Computed values

Ba2Au5Ag5 (Pmmm), neutral missing Ag atom (next to 3 Ag and 5 Au), 24-site supercell by r2SCAN meta-GGA -> mean outward relaxation of the nearest neighbours around the defect -0.002 Å, largest displacement magnitude among host-lattice atoms 0.057 Å